DFT results

Sn₄Cu₂Rh (No. 166) by r²SCAN -> calculated energy band gap 0.00 eV
CoMgIO₆ (No. 149) by r²SCAN -> avg. Bader vol. (Mg) 5.0 Å^3, avg. Bader vol. (Co) 7.0 Å^3, avg. Bader vol. (I) 8.5 Å^3, avg. Bader vol. (O) 12.4 Å^3
BPS₄ (No. 23) by r2SCAN+rVV10 -> splitting of the top two valence bands 0.78 eV
MgNa₄Si₂Te₆ (No. 5) by r2SCAN + spin-orbit coupling -> valence-band spin splitting 25 meV, coefficient α of the SOC-induced valence-band spin splitting 0.39 eV Å, CB spin splitting 24 meV
PuBa₆O₈ (No. 225) by r2SCAN shifted to the HSE06 gap -> static index of refraction (electronic only) 1.82, high-frequency relative permittivity 3.32, n(589 nm) 1.85, reciprocal dispersive power 37, lowest photon energy with direct absorption coefficient α_dir ≥ 1 μm⁻¹ 3.55 eV, calculated offset of the absorption onset above the band gap 0.34 eV
YSr₂TlCl₈ (No. 10) by r2SCAN+rVV10 -> splitting of the top two valence bands 0.95 eV
MnRb₃O₃ (No. 14) by r2SCAN+U -> distance to the convex hull 0.0 meV per atom, ρ 4.19 g cm⁻³
Sn₂IrRhCa (No. 129) by r²SCAN -> avg. Bader vol. (Ca) 14.5 Å^3, avg. Bader vol. (Rh) 22.7 Å^3, avg. Bader vol. (Ir) 28.6 Å^3, avg. Bader vol. (Sn) 20.8 Å^3
In₂BiSe₄ (No. 126) by r2SCAN+rVV10 -> hole effective mass in the ab plane 1.2 m₀, c-axis hole effective mass 5.2 m₀
A-site-ordered perovskite Al₄Mn₃YO₁₂ by r2SCAN+U -> Pugh's ratio B/G 1.54, longitudinal sound velocity 9.27 km s⁻¹, v_t 5.47 km s⁻¹, mean sound speed 6.06 km s⁻¹, Debye temperature 860 K, lower limit of lattice thermal conductivity 2.6 W/(m K)
Cu2AgAu8 (Cmmm) by r²SCAN -> product of resistivity and electron mean free path along the least favourable axis 13.7 ×10⁻¹⁶ Ω m²
Pt₅Pd₂Rh (No. 69) by r²SCAN -> product of resistivity and electron mean free path along the least favourable axis 7.42 ×10⁻¹⁶ Ω m², spin polarization of the current 12 %
C₄H₁₄Br₄N₂Sn (No. 14) by r2SCAN+rVV10 -> effective hole mass along a direction tilted 2° from the c axis 4.9 m₀, hole effective mass along the b axis 9.0 m₀
Nd3WO6(BO3) (P63) by r2SCAN shifted to the HSE06 gap -> ordinary-ray index of refraction at a wavelength of 589 nm 2.04, refractive index along the c axis at 589 nm 2.08
NpEuO₃ (No. 62) by r²SCAN -> shortest Np–O bond length 2.25 Å, shortest Eu–O bond length 2.43 Å
Sr3Cu2Zn4 (C2/m) by r²SCAN -> shortest Cu–Zn bond length 2.51 Å, shortest Sr–Zn bond length 3.20 Å
Ba2Ru2As2N (C2/m) by r²SCAN -> elastic constant C46 5.9 GPa
W2C (P-31m) by r²SCAN -> avg. Bader vol. (W) 14.2 Å^3, avg. Bader vol. (C) 9.1 Å^3
Mn₂K₃Br₂Cl₅ (No. 139) by r2SCAN+U+rVV10 -> average Bader charge of K 0.88 e, average Bader charge of Mn 1.44 e, average Bader charge of Br -0.78 e, average Bader charge of Cl -0.79 e
SnMnSc₂C (No. 123) by r²SCAN -> absorption cross section per unit volume of a small sphere in water from 400 to 700 nm 14 μm²/μm³, absorption cross section per unit volume of a small sphere in water from 700 to 1350 nm 5.7 μm²/μm³
HfVO4 (P2/c) by r2SCAN+U -> shear modulus 104 GPa, Young modulus 273 GPa, Poisson ratio (ν) 0.31, ρ 7.90 g cm⁻³, bulk modulus under hydrostatic loading 242 GPa, elastic anisotropy index Aᵁ 0.25
SrMgAu4Sn2 (R-3m) by r²SCAN -> color coordinate L* 84, CIE 1976 a* coordinate 3, b* value 2, colour coordinate C* (CIELAB) 3
Ba₂SiTe₄ (No. 11) by r2SCAN+rVV10 -> avg. Bader vol. (Ba) 29.4 Å^3, avg. Bader vol. (Si) 15.0 Å^3, avg. Bader vol. (Te) 46.5 Å^3
Pd₂Mg₃Y (No. 191) by r²SCAN -> real part of the dielectric constant at a wavelength of 633 nm -10, imaginary part of the dielectric function at 633 nm 7.3